Computed values

BaSrTi2O6 in Fm-3m; rigid-ion Morse (force field) (remark: doubtful: the cell and its end members may not have kept one structure); excess enthalpy over a mechanical mixture of Pm-3m SrTiO3 and Pm-3m BaTiO3: 5.880 meV/atom